- SrTiO3 crystallized in a perovskite lattice, I4cm phase, (001) film, biaxial strain of -0.5%: r2SCAN+rVV10 (remark: not checked against measurements) effective coordination number (ECN) of titanium 5.9, largest deviation of Ti from its ideal lattice site 0.05 Å, largest deviation of O from its ideal lattice site 0.16 Å
- TiO2:Al (rutile, 2 Al_Ti + 1 V_O in 8 f.u.), lowest-energy configuration found, (101) film under +1% biaxial strain, space group P1: r2SCAN+rVV10 (remark: not checked against measurements) effective coordination number (ECN) of titanium 5.3, largest deviation of Ti from its ideal lattice site 0.45 Å, largest deviation of O from its ideal lattice site 0.28 Å
- polar orthorhombic (Pca21) Hf0.5Zr0.5O2 with Ti on 6.25% of the cation sites, clamped to the polar phase's (001) plane at +1% biaxial strain, in its own lowest orientation, one quasi-random Hf15Zr15Ti2O64 cell: r2SCAN+rVV10 effective CN of Ti 5.6, average bond length l_av of Ti 1.996 Å, effective CN of Hf 6.7, average bond length l_av of Hf 2.131 Å, effective CN of Zr 6.7, average bond length l_av of Zr 2.145 Å
- P42/nmc tetragonal HfO2 containing 6.25% titanium on the metal sites, polar-phase (111) in-plane lattice, ε_∥ = -1%, this phase in its lowest-energy epitaxial orientation, single quasirandom Hf30Ti2O64 supercell: r2SCAN+rVV10 (remark: the tetragonal cell is distorted, and is tetragonal only on average) effective CN of Ti 4.3, average bond length l_av of Ti 1.886 Å, effective CN of Hf 6.5, average bond length l_av of Hf 2.126 Å, effective CN of O 3.2, average bond length l_av of O 2.110 Å
- ZrO2 in the antipolar Pbca structure with a cation-site Ti doping level of 6.25%, polar-phase (001) in-plane lattice, ε_∥ = +1%, this phase in its lowest-energy epitaxial orientation, single quasirandom Zr30Ti2O64 supercell: r2SCAN+rVV10 effective CN of Ti 6.3, average bond length l_av of Ti 2.048 Å, effective CN of Zr 6.8, average bond length l_av of Zr 2.154 Å, effective CN of O 3.4, average bond length l_av of O 2.143 Å